{"formula": "trigonal Cu5 Ni1 Ru2", "sg": "#156", "xc": "GGA-PBEsol", "minimum optical phonon frequency ω_min at the Γ point (imaginary modes negative) [1/cm]": 44.22}
{"formula": "Bi2O2Se", "sg": "C2/c", "case": "(001) surface, 5.7 Å film", "xc": "HISS", "valence band maximum below the vacuum level [eV]": 6.96, "experiment": "Bi2O2Se (I4/mmm): ionisation energy 5.1 eV (n-type, valence band level)"}
{"formula": "monoclinic S3 Se5 Ti2 Zr2", "sg": "#8", "xc": "r²SCAN+D3(BJ)", "calculated density [g/cm3]": 4.681, "mean nearest-neighbour distance [angstrom]": 2.504, "a-axis length [angstrom]": 12.00, "b-axis lattice constant [angstrom]": 7.248, "lattice parameter c [angstrom]": 8.625, "β angle of the conventional unit cell [°]": 133.3}
{"formula": "Ga4Al3As7", "sg": "Imm2", "case": "neutral Al-on-Ga antisite (site 1 of 4), 28-atom cell, from the pure elements", "xc": "r²SCAN", "remark": "doubtful: it includes the strain energy of another functional's geometry", "formation energy [eV]": -0.36}
{"formula": "hexagonal As1 N2 S1 Zr4 (11-20) surface", "sg": "#187", "case": "6.8-Å-thick slab", "xc": "GGA-PBEsol", "density of states within about 0.2 eV of the Fermi energy [states/eV per atom]": 0.521}
{"formula": "cubic In2 N1 Ti6 (111) surface", "sg": "#225", "case": "9.5-Å-thick slab", "xc": "GGA-PBEsol", "E_surf [J m-2]": 1.87}
{"formula": "cubic Bi1 In1 Mg1", "sg": "#216", "xc": "r²SCAN", "cell volume per atom [Å³ per atom]": 29.3}
{"formula": "triclinic Al2 Au8 Zn1 (001) surface", "sg": "#2", "case": "19.8-Å-thick slab", "xc": "HSE", "remark": "doubtful: the cells may differ in a second way, such as a distortion that only some of them made, so their differences needn't come from the stated change", "density of states within about 0.2 eV of the Fermi energy [states/eV per atom]": 0.251}